formula  system  theory  remark  highest occupied energy level in the top half of the slab with respect to vacuum [eV]  conduction band edge of the slab's upper half on the absolute (vacuum) scale [eV]
dimer-reconstructed Ge(100)-(2×1) surface, each dimer atom capped by one H, after uptake of 1.6 HCl nm⁻²  1.28 nm² slab cell  HSE06//r2SCAN+rVV10  a rebuilt layer, which a real surface needn't reach; r2SCAN+rVV10 missed its lab check on level shifts  -5.67  -3.76
originally adsorbate-free (001) facet of anatase TiO₂ after an uptake of 1.6 HBr per nm²  1.28 nm² slab cell  HSE06//r2SCAN+rVV10  a rebuilt layer, which a real surface needn't reach; the starting surface has a lower form  -8.27  -5.02